Relaxed structures from a DFT study of the ligand transfer O* + CH3COCl → O-CO(CH3)* + Cl*, which hands Cl to a top Si atom (originally bonded to 4 O) on amorphous SiO2 with 1.4 free OH per nm²

They can include metastable forms and reference structures, such as a clean host or a free molecule. Learned potentials proposed many of the starting structures, and made any amorphous part.

A slab (C2ClH11O59Si29), relaxed in r2SCAN+rVV10 with the first 34 atoms held:
102
Lattice="12.0481 0 0 -0.1842 12.0409 0 0 0 25" pbc="T T F"
H 6.495 8.504 6
H 1.397 2.37 6.221
H 5.891 4.253 6.189
H 11.44 11.547 6.235
O 0.269 11.591 6.618
O 0.771 2.226 6.933
O 8.161 3.645 7.092
H 10.633 4.226 7.212
Si 6.606 3.958 7.436
Si 6.571 8.685 7.449
Si 0.771 0.764 7.654
O 7.192 10.182 7.744
H 2.94 4.14 7.884
Si 9.444 3.98 8.027
O 5.941 2.668 8.148
O 7.549 7.546 8.092
O 5.076 8.57 8.086
O 2.237 0.405 8.21
O 6.488 5.182 8.481
O 9.145 0.083 8.704
O 11.695 0.874 8.784
O 9.067 5.368 8.81
O 3.884 10.753 8.875
O 9.703 2.679 8.951
Si 7.654 6.183 8.968
Si 7.948 10.878 9.001
Si 3.326 0.06 9.347
Si 10.2 1.178 9.301
Si 4.285 9.267 9.312
O 8.806 9.659 9.647
O 2.968 8.441 9.835
O 6.863 11.426 10.101
O 5.329 9.28 10.562
O 2.308 11.819 10.685
Si 3.001 4.279 9.363
O 3.075 5.873 9.533
Si 5.36 2.491 9.631
O 4.486 1.139 9.655
O 4.365 3.691 10.018
O 1.772 3.613 10.213
O 7.377 6.418 10.545
O 6.679 2.585 10.555
Si 2.867 7.037 10.604
O 10.405 1.047 10.882
Si 9.159 9.511 11.245
O 1.415 6.793 11.287
O 10.641 10.06 11.551
O 9.193 3.192 11.704
O 4.102 7.119 11.665
Si 7.107 11.607 11.691
Si 7.714 2.527 11.773
Si 1.372 3.287 11.765
O 9.021 7.991 11.778
O 11.82 3.092 11.865
O 8.076 0.954 11.992
Si 10.479 2.206 12.014
Si 7.73 7.031 11.998
Si 5.043 8.426 11.952
O 8.057 10.369 12.078
Si 2.035 0.277 12.163
O 2.11 1.913 12.25
O 0.323 11.873 12.448
O 6.453 7.896 12.524
O 1.766 4.601 12.68
O 5.826 11.795 12.671
Si 1.198 6.138 12.758
Si 11.341 10.692 12.877
O 4.284 9.36 13.022
O 6.979 3.115 13.061
O 8.042 5.908 13.119
O 11.721 6.099 13.325
O 2.821 11.621 13.266
O 10.404 1.479 13.437
O 0.243 9.509 13.482
O 1.932 7.253 13.718
O 10.159 11.163 13.892
Si 3.599 10.419 14.034
Si 6.268 0.034 14.296
Si 9.382 0.488 14.349
Si 1.187 8.555 14.386
O 7.689 11.683 14.486
Si 7.352 2.737 14.597
Si 8.214 5.727 14.732
O 6.152 1.586 14.868
O 8.685 1.927 14.95
Si 11.378 6.331 14.917
O 2.445 9.535 14.872
O 4.84 11.138 14.889
O 9.776 6.087 15.099
O 7.624 4.254 15.209
O 0.03 7.79 15.335
H 6.445 6.854 15.491
O 7.401 6.87 15.554
H 8.714 9.972 15.667
H 11.787 4.379 15.906
O 0.106 5.264 15.863
O 10.09 0.256 16.062
H 10.325 9.341 16.075
C 9.475 9.935 16.442
C 9.995 11.279 16.74
H 9.126 9.455 17.354
Cl 10.876 11.434 18.216

A slab (C2ClH11O59Si29), relaxed in r2SCAN+rVV10 with the first 34 atoms held:
102
Lattice="12.0481 0 0 -0.1842 12.0409 0 0 0 25" pbc="T T F"
H 6.495 8.504 6
H 1.397 2.37 6.221
H 5.891 4.253 6.189
H 11.44 11.547 6.235
O 0.269 11.591 6.618
O 0.771 2.226 6.933
O 8.161 3.645 7.092
H 10.633 4.226 7.212
Si 6.606 3.958 7.436
Si 6.571 8.685 7.449
Si 0.771 0.764 7.654
O 7.192 10.182 7.744
H 2.94 4.14 7.884
Si 9.444 3.98 8.027
O 5.941 2.668 8.148
O 7.549 7.546 8.092
O 5.076 8.57 8.086
O 2.237 0.405 8.21
O 6.488 5.182 8.481
O 9.145 0.083 8.704
O 11.695 0.874 8.784
O 9.067 5.368 8.81
O 3.884 10.753 8.875
O 9.703 2.679 8.951
Si 7.654 6.183 8.968
Si 7.948 10.878 9.001
Si 3.326 0.06 9.347
Si 10.2 1.178 9.301
Si 4.285 9.267 9.312
O 8.806 9.659 9.647
O 2.968 8.441 9.835
O 6.863 11.426 10.101
O 5.329 9.28 10.562
O 2.308 11.819 10.685
Si 2.997 4.278 9.364
O 3.069 5.872 9.535
Si 5.358 2.493 9.63
O 4.484 1.14 9.657
O 4.361 3.692 10.017
O 1.771 3.608 10.216
O 7.379 6.416 10.545
O 6.674 2.597 10.555
Si 2.873 7.038 10.606
O 10.409 1.047 10.879
Si 9.164 9.516 11.247
O 1.421 6.795 11.292
O 10.64 10.072 11.572
O 9.187 3.2 11.698
O 4.112 7.117 11.661
Si 7.111 11.61 11.691
Si 7.707 2.534 11.774
Si 1.369 3.283 11.767
O 9.029 7.993 11.77
O 11.817 3.091 11.872
O 8.073 0.961 11.978
Si 10.469 2.211 12.002
Si 7.738 7.031 11.995
Si 5.052 8.424 11.953
O 8.065 10.377 12.08
Si 2.042 0.267 12.169
O 2.1 1.907 12.263
O 6.469 7.909 12.518
O 0.335 11.86 12.486
O 1.766 4.595 12.685
O 5.841 11.79 12.686
Si 1.203 6.137 12.76
Si 11.343 10.677 12.911
O 4.29 9.359 13.018
O 6.975 3.118 13.064
O 8.058 5.92 13.121
O 11.729 6.097 13.332
O 2.838 11.623 13.271
O 10.395 1.461 13.411
O 0.25 9.481 13.482
O 1.949 7.236 13.728
O 10.185 11.157 13.948
Si 3.616 10.414 14.039
Si 6.292 0.028 14.311
Si 9.394 0.482 14.36
Si 1.199 8.543 14.395
O 7.714 11.685 14.5
Si 7.356 2.741 14.601
Si 8.198 5.722 14.738
H 0.136 1.451 14.823
O 6.164 1.582 14.877
O 8.697 1.939 14.935
Si 11.367 6.33 14.919
O 2.455 9.533 14.872
O 4.856 11.131 14.897
O 9.77 6.097 15.091
O 7.636 4.248 15.215
H 7.397 7.687 15.436
O 0.07 7.761 15.355
O 7.252 6.748 15.562
C 0.066 1.716 15.878
H 11.717 2.742 15.919
O -0.007 5.165 15.851
O 10.136 0.343 16.06
H 0.856 5.381 16.21
H 1.027 1.699 16.381
C 11.142 0.838 16.549
Cl 11.435 0.484 18.211

A slab (C2ClH11O59Si29), relaxed in r2SCAN+rVV10 with the first 34 atoms held:
102
Lattice="12.0481 0 0 -0.1842 12.0409 0 0 0 25" pbc="T T F"
H 6.495 8.504 6
H 1.397 2.37 6.221
H 5.891 4.253 6.189
H 11.44 11.547 6.235
O 0.269 11.591 6.618
O 0.771 2.226 6.933
O 8.161 3.645 7.092
H 10.633 4.226 7.212
Si 6.606 3.958 7.436
Si 6.571 8.685 7.449
Si 0.771 0.764 7.654
O 7.192 10.182 7.744
H 2.94 4.14 7.884
Si 9.444 3.98 8.027
O 5.941 2.668 8.148
O 7.549 7.546 8.092
O 5.076 8.57 8.086
O 2.237 0.405 8.21
O 6.488 5.182 8.481
O 9.145 0.083 8.704
O 11.695 0.874 8.784
O 9.067 5.368 8.81
O 3.884 10.753 8.875
O 9.703 2.679 8.951
Si 7.654 6.183 8.968
Si 7.948 10.878 9.001
Si 3.326 0.06 9.347
Si 10.2 1.178 9.301
Si 4.285 9.267 9.312
O 8.806 9.659 9.647
O 2.968 8.441 9.835
O 6.863 11.426 10.101
O 5.329 9.28 10.562
O 2.308 11.819 10.685
Si 3.001 4.279 9.363
O 3.069 5.873 9.534
Si 5.36 2.492 9.63
O 4.483 1.141 9.657
O 4.365 3.693 10.018
O 1.775 3.606 10.214
O 7.374 6.417 10.544
O 6.678 2.589 10.553
Si 2.866 7.037 10.605
O 10.411 1.051 10.881
Si 9.157 9.508 11.247
O 1.415 6.791 11.291
O 10.638 10.057 11.564
O 9.189 3.198 11.704
O 4.103 7.118 11.663
Si 7.111 11.609 11.691
Si 7.71 2.529 11.773
Si 1.372 3.289 11.765
O 9.019 7.987 11.772
O 11.819 3.1 11.867
O 8.081 0.957 11.981
Si 10.476 2.215 12.006
Si 7.728 7.029 11.998
Si 5.044 8.424 11.951
O 8.062 10.372 12.079
Si 2.035 0.271 12.163
O 2.097 1.909 12.262
O 6.453 7.896 12.522
O 0.326 11.863 12.46
O 1.773 4.599 12.68
O 5.837 11.794 12.681
Si 1.206 6.139 12.765
Si 11.34 10.677 12.892
O 4.279 9.362 13.016
O 6.972 3.109 13.061
O 8.037 5.904 13.115
O 11.736 6.097 13.342
O 2.82 11.627 13.278
O 10.415 1.478 13.427
O 0.258 9.502 13.484
O 1.953 7.255 13.715
O 10.185 11.169 13.927
Si 3.61 10.42 14.036
Si 6.29 0.029 14.307
Si 9.389 0.487 14.352
Si 1.196 8.546 14.393
O 7.712 11.694 14.484
Si 7.354 2.739 14.598
Si 8.205 5.731 14.732
H 0.155 1.084 14.782
O 6.163 1.582 14.879
O 8.7 1.943 14.935
Si 11.371 6.34 14.93
O 2.448 9.546 14.88
O 4.849 11.138 14.891
O 9.769 6.083 15.092
O 7.62 4.253 15.207
O 0.06 7.775 15.343
H 6.428 6.844 15.499
O 7.385 6.862 15.552
H 0.793 11.777 15.62
C 0.405 0.663 15.754
O 0.06 5.242 15.882
H 11.604 4.438 16.025
O 10.084 0.299 16.08
H 1.035 1.331 16.343
C 11.229 0.331 16.506
Cl 11.264 11.97 18.166

A slab (C2ClH11O59Si29), relaxed in r2SCAN+rVV10 with the first 34 atoms held:
102
Lattice="12.0481 0 0 -0.1842 12.0409 0 0 0 25" pbc="T T F"
H 6.495 8.504 6
H 1.397 2.37 6.221
H 5.891 4.253 6.189
H 11.44 11.547 6.235
O 0.269 11.591 6.618
O 0.771 2.226 6.933
O 8.161 3.645 7.092
H 10.633 4.226 7.212
Si 6.606 3.958 7.436
Si 6.571 8.685 7.449
Si 0.771 0.764 7.654
O 7.192 10.182 7.744
H 2.94 4.14 7.884
Si 9.444 3.98 8.027
O 5.941 2.668 8.148
O 7.549 7.546 8.092
O 5.076 8.57 8.086
O 2.237 0.405 8.21
O 6.488 5.182 8.481
O 9.145 0.083 8.704
O 11.695 0.874 8.784
O 9.067 5.368 8.81
O 3.884 10.753 8.875
O 9.703 2.679 8.951
Si 7.654 6.183 8.968
Si 7.948 10.878 9.001
Si 3.326 0.06 9.347
Si 10.2 1.178 9.301
Si 4.285 9.267 9.312
O 8.806 9.659 9.647
O 2.968 8.441 9.835
O 6.863 11.426 10.101
O 5.329 9.28 10.562
O 2.308 11.819 10.685
Si 3.038 4.293 9.376
O 4.463 1.149 9.641
Si 5.365 2.469 9.626
O 3.009 5.879 9.619
O 4.429 3.718 10.016
O 1.829 3.585 10.2
O 6.7 2.349 10.542
O 7.353 6.404 10.542
Si 2.822 7.07 10.671
O 10.391 1.069 10.877
Si 9.121 9.466 11.261
O 1.391 6.915 11.435
O 9.123 3.211 11.584
O 10.563 10.076 11.638
O 11.801 3.226 11.69
O 4.071 7.138 11.711
Si 7.06 11.553 11.7
Si 7.705 2.472 11.77
Si 1.378 3.356 11.753
O 8.991 7.942 11.774
Si 10.487 2.333 11.888
Si 7.686 6.99 12.018
Si 5.036 8.433 11.954
Si 1.999 0.311 12.147
O 7.979 10.301 12.077
O 8.167 0.87 12.172
O 2.027 1.945 12.244
O 0.293 11.877 12.442
O 6.438 7.899 12.522
O 1.823 4.676 12.638
O 5.755 11.86 12.597
Si 1.134 6.172 12.872
O 4.271 9.428 12.947
Si 11.265 10.763 12.942
O 6.906 3.04 13.008
O 7.916 5.84 13.121
O 2.83 11.707 13.231
O 10.362 1.659 13.33
O 11.694 5.801 13.4
O 0.119 9.601 13.638
Si 9.126 0.592 13.906
O 1.625 7.323 13.941
O 10.052 11.371 13.877
Si 3.607 10.486 13.964
Si 6.191 0.018 14.255
H 11.342 2.638 14.314
O 7.59 11.672 14.384
Si 1.175 8.775 14.542
Si 7.163 2.678 14.583
O 11.932 3.375 14.562
O 9.678 4.784 14.704
Si 11.274 4.839 14.66
Si 8.18 5.395 14.681
O 6.002 1.542 14.844
O 8.565 1.895 14.816
O 2.509 9.656 14.825
O 4.825 11.121 14.861
O 7.206 4.169 15.215
O 10.408 8.132 15.411
O 8.001 6.635 15.684
H 8.716 7.297 15.656
O 0.464 8.632 16.031
C 11.205 8.415 16.279
Cl 0.003 5.544 16.415
C 10.873 8.586 17.723
H 9.873 8.215 17.926
H 10.927 9.649 17.969
H 11.61 8.073 18.339

A slab (C2ClH11O59Si29), relaxed in r2SCAN+rVV10 with the first 34 atoms held:
102
Lattice="12.0481 0 0 -0.1842 12.0409 0 0 0 25" pbc="T T F"
H 6.495 8.504 6
H 1.397 2.37 6.221
H 5.891 4.253 6.189
H 11.44 11.547 6.235
O 0.269 11.591 6.618
O 0.771 2.226 6.933
O 8.161 3.645 7.092
H 10.633 4.226 7.212
Si 6.606 3.958 7.436
Si 6.571 8.685 7.449
Si 0.771 0.764 7.654
O 7.192 10.182 7.744
H 2.94 4.14 7.884
Si 9.444 3.98 8.027
O 5.941 2.668 8.148
O 7.549 7.546 8.092
O 5.076 8.57 8.086
O 2.237 0.405 8.21
O 6.488 5.182 8.481
O 9.145 0.083 8.704
O 11.695 0.874 8.784
O 9.067 5.368 8.81
O 3.884 10.753 8.875
O 9.703 2.679 8.951
Si 7.654 6.183 8.968
Si 7.948 10.878 9.001
Si 3.326 0.06 9.347
Si 10.2 1.178 9.301
Si 4.285 9.267 9.312
O 8.806 9.659 9.647
O 2.968 8.441 9.835
O 6.863 11.426 10.101
O 5.329 9.28 10.562
O 2.308 11.819 10.685
Si 2.945 4.309 9.372
O 4.469 1.156 9.648
Si 5.323 2.519 9.628
O 2.953 5.896 9.606
O 4.321 3.721 9.99
O 1.724 3.656 10.241
O 7.323 6.41 10.534
O 6.57 2.636 10.644
Si 2.825 7.078 10.673
O 10.478 1.097 10.873
Si 9.127 9.479 11.287
O 9.131 3.248 11.541
O 1.408 6.952 11.455
Si 7.715 2.486 11.746
O 4.088 7.133 11.701
Si 7.102 11.597 11.673
O 8.136 0.918 11.826
Si 1.317 3.372 11.798
O 8.971 7.933 11.763
O 10.551 10.065 11.814
Si 10.43 2.321 11.927
O 11.759 3.215 11.882
Si 5.045 8.436 11.941
Si 7.659 6.988 12.003
O 7.983 10.316 12.08
Si 2.038 0.321 12.162
O 2.024 1.963 12.241
O 6.441 7.921 12.537
O 0.359 11.837 12.522
O 5.825 11.88 12.633
O 1.681 4.695 12.727
Si 1.084 6.231 12.88
O 4.29 9.452 12.912
O 7.796 5.806 13.101
Si 11.357 10.726 13.083
O 7.176 2.877 13.185
O 2.922 11.76 13.234
O 10.211 1.622 13.346
O 11.553 6.108 13.263
O 0.241 9.548 13.728
Si 3.712 10.532 13.947
O 1.694 7.287 13.99
Si 9.349 0.553 14.244
O 10.275 11.363 14.164
Si 6.311 0.003 14.26
O 7.742 11.696 14.306
Si 1.356 8.772 14.6
Si 7.948 5.402 14.691
Si 10.791 6.161 14.705
Si 7.372 2.545 14.764
O 9.557 5.143 14.808
O 2.661 9.684 14.841
Cl 9.953 8.05 14.915
O 4.958 11.085 14.859
O 6.162 1.456 14.989
O 8.744 1.769 15.229
O 7.277 4.05 15.332
H 7.501 7.457 15.419
O 7.3 6.543 15.63
O 11.784 5.844 15.93
O 0.803 8.395 16.125
H 0.341 6.556 16.184
O 0.174 10.5 16.593
C 0.238 9.351 16.932
H 11.046 7.998 17.991
C 11.791 8.766 18.211
H 0.565 8.276 18.735
H 11.357 9.544 18.831

A slab (C2ClH11O59Si29), relaxed in r2SCAN+rVV10 with the first 34 atoms held:
102
Lattice="12.0481 0 0 -0.1842 12.0409 0 0 0 25" pbc="T T F"
H 6.495 8.504 6
H 1.397 2.37 6.221
H 5.891 4.253 6.189
H 11.44 11.547 6.235
O 0.269 11.591 6.618
O 0.771 2.226 6.933
O 8.161 3.645 7.092
H 10.633 4.226 7.212
Si 6.606 3.958 7.436
Si 6.571 8.685 7.449
Si 0.771 0.764 7.654
O 7.192 10.182 7.744
H 2.94 4.14 7.884
Si 9.444 3.98 8.027
O 5.941 2.668 8.148
O 7.549 7.546 8.092
O 5.076 8.57 8.086
O 2.237 0.405 8.21
O 6.488 5.182 8.481
O 9.145 0.083 8.704
O 11.695 0.874 8.784
O 9.067 5.368 8.81
O 3.884 10.753 8.875
O 9.703 2.679 8.951
Si 7.654 6.183 8.968
Si 7.948 10.878 9.001
Si 3.326 0.06 9.347
Si 10.2 1.178 9.301
Si 4.285 9.267 9.312
O 8.806 9.659 9.647
O 2.968 8.441 9.835
O 6.863 11.426 10.101
O 5.329 9.28 10.562
O 2.308 11.819 10.685
Si 3.026 4.293 9.381
O 4.463 1.15 9.64
Si 5.362 2.472 9.627
O 2.987 5.878 9.63
O 4.422 3.72 10.014
O 1.82 3.585 10.211
O 6.694 2.358 10.547
O 7.328 6.417 10.533
Si 2.817 7.074 10.681
O 10.403 1.071 10.878
Si 9.132 9.46 11.26
O 1.399 6.933 11.467
O 9.118 3.2 11.6
O 11.781 3.24 11.708
O 4.081 7.134 11.706
O 10.576 10.047 11.659
Si 7.071 11.547 11.699
Si 7.702 2.455 11.776
Si 1.357 3.36 11.763
O 8.98 7.932 11.78
Si 10.483 2.323 11.906
Si 5.028 8.441 11.948
Si 7.656 7.003 12.002
O 7.99 10.293 12.074
Si 2.01 0.303 12.157
O 8.171 0.86 12.161
O 1.984 1.937 12.248
O 6.434 7.933 12.53
O 0.341 11.786 12.496
O 5.77 11.839 12.604
O 1.794 4.678 12.653
Si 1.126 6.182 12.901
O 4.26 9.44 12.922
O 6.906 3.009 13.023
Si 11.282 10.701 12.987
O 7.819 5.847 13.108
O 2.898 11.761 13.219
O 10.379 1.637 13.345
O 11.665 5.849 13.406
O 0.05 9.473 13.687
Si 9.156 0.568 13.93
Si 3.626 10.51 13.943
O 10.058 11.337 13.885
O 1.646 7.298 13.99
Si 6.029 12.026 14.26
H 11.348 2.696 14.411
O 7.612 11.645 14.387
Si 7.163 2.632 14.594
O 11.9 3.47 14.623
O 9.586 4.777 14.602
Si 8.084 5.358 14.646
Si 1.205 8.763 14.583
Si 11.18 4.907 14.663
O 8.574 1.868 14.829
O 2.517 9.691 14.775
O 6.008 1.5 14.859
O 4.857 11.08 14.864
O 7.165 4.12 15.23
H 7.916 7.475 15.383
O 7.853 6.569 15.686
O 0.612 8.538 16.103
Cl 11.691 5.751 16.435
O -0.003 10.687 16.364
C 0.059 9.567 16.802
H 10.842 8.34 17.98
C 11.597 9.114 18.13
H 0.361 8.656 18.697
H 11.177 9.953 18.675

A slab (C2ClH11O59Si29), relaxed in r2SCAN+rVV10 with the first 34 atoms held:
102
Lattice="12.0481 0 0 -0.1842 12.0409 0 0 0 25" pbc="T T F"
H 6.495 8.504 6
H 1.397 2.37 6.221
H 5.891 4.253 6.189
H 11.44 11.547 6.235
O 0.269 11.591 6.618
O 0.771 2.226 6.933
O 8.161 3.645 7.092
H 10.633 4.226 7.212
Si 6.606 3.958 7.436
Si 6.571 8.685 7.449
Si 0.771 0.764 7.654
O 7.192 10.182 7.744
H 2.94 4.14 7.884
Si 9.444 3.98 8.027
O 5.941 2.668 8.148
O 7.549 7.546 8.092
O 5.076 8.57 8.086
O 2.237 0.405 8.21
O 6.488 5.182 8.481
O 9.145 0.083 8.704
O 11.695 0.874 8.784
O 9.067 5.368 8.81
O 3.884 10.753 8.875
O 9.703 2.679 8.951
Si 7.654 6.183 8.968
Si 7.948 10.878 9.001
Si 3.326 0.06 9.347
Si 10.2 1.178 9.301
Si 4.285 9.267 9.312
O 8.806 9.659 9.647
O 2.968 8.441 9.835
O 6.863 11.426 10.101
O 5.329 9.28 10.562
O 2.308 11.819 10.685
Si 3.037 4.293 9.376
O 4.463 1.149 9.641
Si 5.365 2.469 9.626
O 3.009 5.879 9.619
O 4.429 3.719 10.016
O 1.829 3.585 10.2
O 6.699 2.349 10.542
O 7.353 6.404 10.542
Si 2.822 7.07 10.671
O 10.391 1.069 10.877
Si 9.121 9.466 11.261
O 1.392 6.915 11.435
O 9.123 3.211 11.584
O 10.563 10.076 11.639
O 11.801 3.226 11.691
O 4.071 7.138 11.711
Si 7.06 11.553 11.7
Si 7.705 2.472 11.77
Si 1.378 3.356 11.753
O 8.991 7.942 11.774
Si 10.487 2.333 11.888
Si 7.686 6.99 12.018
Si 5.036 8.433 11.954
Si 2 0.311 12.147
O 7.979 10.301 12.077
O 8.167 0.87 12.171
O 2.028 1.945 12.244
O 0.293 11.878 12.442
O 6.438 7.899 12.522
O 1.823 4.675 12.637
O 5.755 11.86 12.597
Si 1.134 6.172 12.872
O 4.271 9.428 12.947
Si 11.266 10.763 12.942
O 6.907 3.04 13.009
O 7.916 5.84 13.121
O 2.83 11.707 13.231
O 10.362 1.659 13.33
O 11.695 5.801 13.4
O 0.12 9.601 13.637
Si 9.126 0.592 13.907
O 1.626 7.323 13.941
O 10.053 11.371 13.878
Si 3.607 10.486 13.964
Si 6.191 0.018 14.255
H 11.343 2.637 14.314
O 7.59 11.672 14.384
Si 1.175 8.775 14.541
Si 7.164 2.678 14.584
O 11.934 3.375 14.563
O 9.679 4.782 14.702
Si 11.274 4.838 14.66
Si 8.181 5.394 14.681
O 6.002 1.542 14.844
O 8.566 1.894 14.817
O 2.509 9.656 14.825
O 4.825 11.121 14.861
O 7.206 4.169 15.215
O 10.409 8.129 15.405
O 8.003 6.634 15.684
H 8.718 7.297 15.654
O 0.463 8.632 16.03
C 11.204 8.411 16.275
Cl 0.001 5.543 16.416
C 10.867 8.58 17.718
H 9.882 8.172 17.924
H 10.876 9.647 17.954
H 11.623 8.103 18.34

A slab (C2ClH11O59Si29), relaxed in r2SCAN+rVV10 with the first 34 atoms held:
102
Lattice="12.0481 0 0 -0.1842 12.0409 0 0 0 25" pbc="T T F"
H 6.495 8.504 6
H 1.397 2.37 6.221
H 5.891 4.253 6.189
H 11.44 11.547 6.235
O 0.269 11.591 6.618
O 0.771 2.226 6.933
O 8.161 3.645 7.092
H 10.633 4.226 7.212
Si 6.606 3.958 7.436
Si 6.571 8.685 7.449
Si 0.771 0.764 7.654
O 7.192 10.182 7.744
H 2.94 4.14 7.884
Si 9.444 3.98 8.027
O 5.941 2.668 8.148
O 7.549 7.546 8.092
O 5.076 8.57 8.086
O 2.237 0.405 8.21
O 6.488 5.182 8.481
O 9.145 0.083 8.704
O 11.695 0.874 8.784
O 9.067 5.368 8.81
O 3.884 10.753 8.875
O 9.703 2.679 8.951
Si 7.654 6.183 8.968
Si 7.948 10.878 9.001
Si 3.326 0.06 9.347
Si 10.2 1.178 9.301
Si 4.285 9.267 9.312
O 8.806 9.659 9.647
O 2.968 8.441 9.835
O 6.863 11.426 10.101
O 5.329 9.28 10.562
O 2.308 11.819 10.685
Si 3.029 4.294 9.381
O 4.463 1.15 9.64
Si 5.363 2.47 9.626
O 2.993 5.879 9.63
O 4.424 3.719 10.015
O 1.823 3.589 10.212
O 6.7 2.352 10.537
O 7.327 6.419 10.532
Si 2.815 7.074 10.681
O 10.404 1.075 10.878
Si 9.129 9.459 11.262
O 1.396 6.93 11.464
O 9.117 3.204 11.602
O 11.782 3.246 11.705
O 4.076 7.138 11.71
O 10.572 10.049 11.658
Si 7.071 11.547 11.699
Si 7.702 2.455 11.77
Si 1.359 3.363 11.763
O 8.979 7.93 11.777
Si 10.485 2.329 11.904
Si 5.031 8.439 11.948
Si 7.661 6.996 12.005
O 7.984 10.291 12.074
Si 2.008 0.305 12.155
O 8.174 0.861 12.16
O 1.985 1.939 12.247
O 6.431 7.917 12.537
O 0.337 11.793 12.492
O 5.77 11.847 12.603
O 1.795 4.68 12.656
Si 1.127 6.185 12.902
O 4.273 9.441 12.928
O 6.89 3.007 13.007
Si 11.278 10.707 12.985
O 7.821 5.819 13.091
O 2.896 11.76 13.216
O 10.381 1.645 13.343
O 11.671 5.855 13.42
O 0.055 9.483 13.682
Si 9.153 0.577 13.924
Si 3.629 10.513 13.942
O 10.055 11.347 13.879
O 1.653 7.306 13.984
Si 6.027 12.036 14.259
H 11.323 2.703 14.397
O 7.61 11.659 14.388
Si 7.154 2.644 14.58
O 11.885 3.467 14.622
Si 8.095 5.377 14.642
Si 1.206 8.77 14.578
O 9.602 4.832 14.674
Si 11.201 4.919 14.689
O 8.568 1.888 14.812
O 2.522 9.692 14.776
O 6.002 1.511 14.857
O 4.857 11.089 14.865
O 7.157 4.138 15.206
O 7.953 6.645 15.63
H 7.152 7.17 15.624
O 0.604 8.538 16.092
O 0.001 10.688 16.367
Cl 11.788 5.727 16.452
C 0.037 9.561 16.789
H 10.722 8.377 17.891
C 11.523 9.092 18.09
H 0.241 8.559 18.654
H 11.145 9.935 18.658
